Relaxed structures from a DFT study of the aqueous equilibrium [WO(OH)3(H2O)2] + C4H6O6 ⇌ [WO(C4H4O6)(OH)(H2O)] + 3 H2O; ligand, in any protonation state: L-tartrate

They can include metastable forms and fragments. Learned potentials proposed many of the starting structures.

A dissolved species (4 C, 11 H, 11 O and 1 W atoms, doublet), relaxed in B3LYP-D4 in a continuum of water:
27
pbc="F F F"
W 0.898 1.52 -2.017
O 1.207 0.137 -0.457
C 0.725 -1.042 -0.283
O 0.26 -1.775 -1.167
C 0.668 -1.506 1.172
O 0.135 -2.806 1.267
C -0.19 -0.483 1.956
O -1.406 -0.185 1.304
C -0.435 -0.976 3.379
O 0.695 -1.061 4.074
O -1.529 -1.26 3.819
H 1.69 -1.486 1.586
H 0.376 0.457 2.021
O -1.205 1.393 -0.968
O -0.064 -0.066 -3.142
O -0.043 2.841 -3.103
O 1.259 2.883 -0.676
O 2.412 1.306 -2.807
H -0.203 -3.048 0.385
H 0.513 -1.394 4.975
H -1.962 -0.981 1.243
H -0.966 0.088 -3.474
H -1.957 1.203 -1.55
H 1.053 3.798 -0.932
H -0.076 -0.885 -2.569
H -0.531 2.504 -3.872
H -1.326 0.826 -0.167

A dissolved species (4 C, 9 H, 10 O and 1 W atoms, doublet), relaxed in B3LYP-D4 in a continuum of water:
24
pbc="F F F"
W -1.536 0.981 -0.049
O -0.3 0.439 1.596
C 0.482 -0.557 1.817
O 1.285 -0.614 2.755
C 0.397 -1.741 0.847
O 1.336 -2.73 1.166
C 0.518 -1.269 -0.634
O -0.516 -0.378 -0.912
C 1.88 -0.655 -0.959
O 2.818 -1.568 -1.126
O 2.093 0.544 -1.053
H -0.627 -2.147 0.925
H 0.404 -2.161 -1.271
O 0.116 2.279 -0.745
O -2.598 1.449 -1.587
O -2.956 -0.144 0.599
O -1.925 2.473 1.038
H 1.851 -2.39 1.923
H 3.681 -1.14 -1.299
H 0.92 1.719 -0.931
H -0.056 2.811 -1.54
H -2.205 2.051 -2.242
H -3.762 -0.173 0.055
H -1.298 2.921 1.629

A dissolved species (4 C, 7 H, 9 O and 1 W atoms, doublet), relaxed in B3LYP-D4 in a continuum of water:
21
pbc="F F F"
W 0.682 1.537 1.188
O 0.624 -0.366 1.906
C 0.732 -1.363 1.051
O 0.777 -2.535 1.382
C 0.812 -0.895 -0.408
O 0.63 0.503 -0.463
C -0.258 -1.574 -1.268
O -1.562 -1.179 -0.899
C 0.001 -1.326 -2.761
O 1.085 -1.493 -3.283
O -1.057 -0.95 -3.467
H 1.808 -1.181 -0.788
H -0.181 -2.664 -1.128
O 2.255 2.215 1.272
O -0.221 2.045 3.033
O -0.556 2.791 0.372
H -0.979 2.652 3.121
H -0.24 1.415 3.775
H -0.965 3.479 0.922
H -1.554 -0.228 -0.689
H -1.832 -0.884 -2.867

A dissolved species (4 C, 11 H, 11 O and 1 W atoms, doublet), relaxed in B3LYP-D4 in a continuum of water:
27
pbc="F F F"
W 1.725 -0.238 1.298
O 0.318 -1.111 0.044
C -0.2 -0.826 -1.102
O 0.445 -0.503 -2.106
C -1.728 -0.824 -1.126
O -2.235 -0.562 -2.412
C -2.196 0.216 -0.078
O -1.63 1.49 -0.297
C -3.718 0.343 -0.096
O -4.467 -0.61 -0.014
O -4.175 1.584 -0.192
H -2.087 -1.814 -0.806
H -1.935 -0.168 0.923
O 2.975 -2.05 1.186
O 2.733 -0.14 -0.779
O 0.777 1.435 0.927
O 3.339 0.706 1.829
O 1.04 -0.791 2.776
H -0.767 1.559 0.192
H 1.13 2.255 1.308
H -1.63 0.05 -2.864
H 2.047 -0.213 -1.494
H 3.707 -2.098 1.828
H 3.259 0.657 -0.951
H 3.299 1.671 1.935
H -3.398 2.187 -0.24
H 3.373 -2.205 0.311

A dissolved species with 12 outer waters (4 C, 35 H, 23 O and 1 W atoms, doublet), relaxed in B3LYP-D4 in a continuum of water:
63
pbc="F F F"
W 1.709 1.233 -2.464
O 1.87 -0.32 -1.062
C 1.15 -1.375 -0.877
O 0.449 -1.917 -1.742
C 1.195 -1.901 0.564
O 0.449 -3.075 0.753
C 0.783 -0.737 1.499
O -0.41 -0.096 1.095
C 0.705 -1.213 2.947
O 1.87 -1.611 3.404
O -0.338 -1.205 3.585
H 2.247 -2.14 0.782
H 1.578 0.019 1.455
O -0.328 1.349 -1.272
O 0.522 -0.065 -3.653
O 0.917 2.762 -3.415
O 2.29 2.438 -1.029
O 3.176 0.922 -3.309
H -0.514 -2.877 0.725
H 1.853 -1.951 4.376
H -1.167 -0.737 1.075
H -0.274 0.329 -4.13
H -1.182 1.125 -1.732
H 2.093 3.386 -1.179
H 0.285 -0.882 -3.145
H 0.197 2.566 -4.04
H -0.351 0.847 -0.421
O 3.996 0.404 2.796
H 3.383 -0.32 3.008
H 3.42 1.104 2.402
O -2.373 -1.926 -1.897
H -2.759 -2.63 -2.474
H -1.401 -2.039 -1.932
O 2.455 2.413 1.702
H 1.511 2.422 1.981
H 2.417 2.363 0.716
O -0.824 3.842 -0.119
H -1.747 4.096 -0.27
H -0.705 2.991 -0.603
O -2.676 0.69 -2.418
H -3.47 1.044 -1.99
H -2.679 -0.292 -2.256
O 1.132 4.981 -1.802
H 0.982 4.332 -2.527
H 0.412 4.771 -1.169
O -0.306 2.452 2.279
H -0.487 1.549 1.941
H -0.548 3.033 1.525
O -1.424 1.281 -4.725
H -2.076 1.136 -3.996
H -1.857 0.987 -5.541
O -2.168 -2.1 0.778
H -2.457 -2.094 -0.169
H -2.929 -2.368 1.314
O 1.953 -2.453 5.833
H 2.175 -3.397 5.862
H 1.015 -2.389 6.146
O -3.54 -3.831 -3.474
H -3.4 -4.734 -3.147
H -3.19 -3.844 -4.379
O -0.676 -1.946 6.24
H -0.655 -1.692 5.289
H -1.275 -2.707 6.287

A dissolved species with 12 outer waters (4 C, 35 H, 23 O and 1 W atoms, doublet), relaxed in B3LYP-D4 in a continuum of water:
63
pbc="F F F"
W 1.652 0.794 -1.599
O 1.803 -0.858 -0.282
C 1.159 -1.968 -0.243
O 0.666 -2.555 -1.217
C 0.959 -2.544 1.158
O 0.207 -3.735 1.115
C 0.284 -1.466 2.04
O -0.848 -0.888 1.428
C -0.042 -2.043 3.419
O 1.03 -2.395 4.079
O -1.193 -2.152 3.829
H 1.956 -2.747 1.584
H 1.017 -0.662 2.192
O -0.443 0.61 -0.8
O 0.774 -0.572 -3.007
O 0.941 2.352 -2.554
O 1.96 1.869 -0.014
O 3.233 0.633 -2.306
H -0.116 -3.842 0.203
H 0.841 -2.82 4.997
H -1.612 -1.522 1.378
H -0.072 -0.319 -3.485
H -1.268 0.852 -1.29
H 1.35 2.62 0.177
H 0.635 -1.446 -2.559
H 0.756 2.218 -3.518
H -0.668 0.061 -0.013
O 0.257 6.003 2.214
H 0.124 5.162 1.711
H -0.636 6.352 2.348
O -1.26 1.732 2.384
H -2.208 1.875 2.524
H -1.188 0.803 2.073
O 0.679 -3.443 6.407
H 0.941 -4.378 6.416
H -0.305 -3.441 6.53
O 0.58 1.947 -5.254
H 1.414 1.427 -5.327
H -0.132 1.287 -5.131
O -0.014 3.652 0.814
H -0.517 3.774 -0.023
H -0.505 2.968 1.329
O -2.014 -3.183 6.273
H -2.385 -2.475 6.821
H -1.812 -2.762 5.406
O -1.395 0.202 -4.288
H -1.942 0.676 -3.614
H -1.964 -0.474 -4.685
O 3.761 -2.193 -2.819
H 3.648 -1.237 -2.657
H 2.908 -2.572 -2.557
O 3.066 0.666 -5.193
H 3.049 -0.26 -5.478
H 3.19 0.622 -4.223
O -1.136 3.797 -1.722
H -0.319 3.338 -2.068
H -1.188 4.645 -2.189
O -2.534 1.542 -2.219
H -2.224 2.475 -2.093
H -3.443 1.5 -1.885
O -2.926 -2.609 1.516
H -3.792 -2.172 1.482
H -2.74 -2.722 2.465

A dissolved species with 12 outer waters (4 C, 31 H, 21 O and 1 W atoms, doublet), relaxed in B3LYP-D4 in a continuum of water:
57
pbc="F F F"
W 2.226 0.378 0.417
O 2.462 -1.269 1.602
C 2.127 -2.446 1.131
O 2.291 -3.491 1.74
C 1.496 -2.382 -0.264
O 1.484 -1.047 -0.715
C 0.073 -2.956 -0.207
O -0.807 -2.18 0.57
C -0.508 -3.234 -1.597
O 0.161 -3.598 -2.546
O -1.822 -3.11 -1.7
H 2.101 -3.016 -0.933
H 0.144 -3.95 0.267
O 3.778 0.839 -0.152
O 1.816 1.308 2.19
O 0.921 1.591 -0.413
H 1.016 1.945 2.286
H 1.781 0.731 3.046
H 0.742 2.48 -0.033
H -0.942 -1.267 0.174
H -2.192 -2.799 -0.848
O 1.138 2.227 -3.108
H 0.207 2.428 -3.357
H 1.095 2.044 -2.141
O 1.433 -0.016 4.331
H 0.983 0.717 4.818
H 0.703 -0.59 3.998
O -1.053 -3.277 -5.103
H -0.664 -3.436 -4.218
H -1.909 -3.729 -5.074
O -1.766 -0.157 -3.164
H -2.296 -0.846 -3.591
H -0.813 -0.408 -3.314
O -0.673 -1.411 3.207
H -1.159 -2.052 3.748
H -0.617 -1.812 2.308
O 0.279 2.296 5.314
H -0.556 2.244 5.804
H 0.032 2.62 4.421
O -2.073 0.83 2.2
H -1.645 0.061 2.637
H -2.012 0.622 1.242
O 0.897 -0.54 -3.388
H 1.084 0.427 -3.42
H 1.122 -0.785 -2.463
O -1.564 2.512 -3.813
H -1.77 1.568 -3.612
H -2.083 3.024 -3.174
O -1.435 0.204 -0.446
H -1.696 0.046 -1.383
H -0.61 0.745 -0.498
O -0.248 2.768 2.607
H -0.977 2.113 2.421
H -0.252 3.417 1.87
O 0.188 4.201 0.308
H -0.505 4.525 -0.289
H 0.867 4.893 0.308

A dissolved species with 12 outer waters (4 C, 31 H, 21 O and 1 W atoms, doublet), relaxed in B3LYP-D4 in a continuum of water:
57
pbc="F F F"
W 2.13 0.779 0.375
O 1.693 -0.551 1.876
C 1.505 -1.801 1.56
O 1.327 -2.683 2.397
C 1.512 -2.062 0.053
O 1.811 -0.867 -0.625
C 0.145 -2.606 -0.389
O -0.935 -1.77 -0.045
C 0.142 -2.919 -1.889
O 1.121 -3.307 -2.5
O -1.021 -2.762 -2.504
H 2.274 -2.832 -0.154
H -0.012 -3.572 0.12
O 3.811 1.122 0.447
O 1.067 2.101 1.532
O 1.404 1.674 -1.203
H 0.462 2.834 1.162
H 0.681 1.799 2.423
H 1.267 2.658 -1.246
H -0.883 -0.879 -0.493
H -1.69 -2.427 -1.872
O -2.258 -1.627 2.337
H -2.949 -2.306 2.363
H -1.779 -1.754 1.482
O -1.087 0.556 -1.368
H -1.332 0.352 -2.283
H -0.202 0.993 -1.418
O -0.445 3.156 -3.917
H -1.309 2.782 -3.686
H 0.159 2.376 -3.994
O -0.577 3.905 0.67
H -1.408 3.366 0.497
H -0.811 4.569 1.336
O -2.614 2.286 0.184
H -2.685 1.826 1.059
H -2.147 1.649 -0.402
O -0.089 1.377 3.732
H -0.08 0.409 3.981
H 0.135 1.87 4.536
O 1.457 1.17 -3.903
H 1.37 0.223 -4.151
H 1.528 1.198 -2.922
O -0.325 -1.253 4.285
H 0.411 -1.754 3.884
H -1.074 -1.439 3.672
O -2.704 1.104 2.647
H -2.645 0.129 2.527
H -1.85 1.336 3.068
O 0.823 4.267 -1.675
H 0.207 4.323 -0.912
H 0.28 3.982 -2.446
O 1.202 -5.409 1.723
H 1.219 -4.454 1.947
H 0.546 -5.79 2.325
O 1.35 -1.498 -4.778
H 0.577 -1.662 -5.34
H 1.299 -2.186 -4.086
